polar orthorhombic (Pca21) ZrO2 with La on 6.25% of the cation sites, compensating vacancies on 1.56% of the O sites and uncompensated vacancies on 3.12% of the O sites, stress-free, one quasi-random Zr30La2O61 cell by r2SCAN+rVV10 (remark: not checked against measurements) -> calculated band gap Eg (counting any defect levels) 0.5 eV
cubic In4AsP3 (#215), ruthenium interstitial (Ru(i)), an ordered alloy by r2SCAN+rVV10 with HSE06 band edges (remark: a lower state may be missing; a further charge may be stable) -> upper limit of the stable charge-state range 2 e, lowest stable charge state q 0.00 e
Ge(100)-(2×1) with 0.5 ML OH and 0.5 ML H, one of each per dimer, every OH on the same side of the dimer row, reaction O-H* + WF6 → O-WF5* + HF (first ligand exchange), 1.28 nm² cell by transition-state theory on RPBE//r2SCAN+rVV10 (remark: r2SCAN+rVV10 missed its lab check on barriers) -> log10(rate/s⁻¹) per free site from the gas at 1 Torr, 100 °C -13.4, log10(rate/s⁻¹) per free site from the gas at 1 Torr, 200 °C -10.4, log10(rate/s⁻¹) per free site from the gas at 1 Torr, 300 °C -8.5, log10(rate/s⁻¹) per free site from the gas at 1 Torr, 400 °C -7.1
Si(100) 2×1 with both atoms of every dimer bearing one Cl, etch step (*Si)2(*SiCl)Si• + F2(g) → (*Si)2(*SiCl)SiF + F(g) (the dangling bond taking F from F2), 1.18 nm² cell by HSE06-D3(BJ)//r2SCAN+rVV10 with a ωB97M-V cluster correction (remark: not checked against measurements; its electronic state is in doubt; other bonds change too) -> E(adsorbed products) − E(separated reactants) -7.68 eV, product desorption energy 3.41 eV
chlorinated (-111) facet of m-HfO2 carrying 9.2 Cl per square nanometre, reaction Hf* + 4 Cl* + 2 THF(g) → Hf vacancy + HfCl4(THF)2(g) at a top Hf atom (originally bonded to 4 O and 3 Cl), 1.31 nm² cell by HSE06-D3(BJ)//r2SCAN+rVV10 (remark: not checked against measurements; includes the strain of a crowded layer; may include a rearrangement of the surface) -> overall reaction energy per removed atom 0.12 eV
In-Ga-Zn oxide (amorphous, 3:1:1 metal atomic ratio), In atom (bonded to 5 O; 2.67 Å from the defect) at an O vacancy holding one H (charge +1; as H on metal; the missing O was bonded to 3 In and 1 Ga; nearest metals Ga at 1.7 Å, In at 2.3 Å, In at 2.6 Å, In at 2.7 Å and In at 3.3 Å) by r²SCAN (remark: not checked against measurements; a learned potential made the glass; without the cell's charged background, about 0.2 eV higher per unit of positive charge; with the core hole its sign may differ) -> initial-state contribution to the In 1s binding energy shift from the average over In atoms in the defect-free film 0.49 eV, initial-state indium 1s core-electron binding energy minus that of the same atom without the defect 0.24 eV
beta-Ga2O3 (C2/m) containing 1.6×10²¹ cerium atoms per cubic centimeter in place of 4.17% of its gallium atoms, periodic array of neutral dopants, site beside 6 O, at the undoped r2SCAN lattice, site symmetry m, no spin-orbit coupling by LAK on r2SCAN geometries (remark: not checked against measurements; dopant states pin the Fermi level, so the carrier count is an estimate) -> Ω_cell × rms electron–dopant matrix element Mkk′ for k and k′ 0.67 Å⁻¹ apart at 1.21 eV from the band edge 41 eV Å³
amorphous In-Ga oxide (In:Ga = 3:1), In atom (bonded to 6 O at 2.10 to 2.51 Å), defect-free, quenched sample 4 by r²SCAN (remark: such values missed their lab check, which had only other elements; a learned potential made the glass; the sign means little, as η is near 1) -> ¹¹⁵In quadrupolar coupling constant C_Q -162 MHz, electric-field-gradient (EFG) asymmetry η 0.94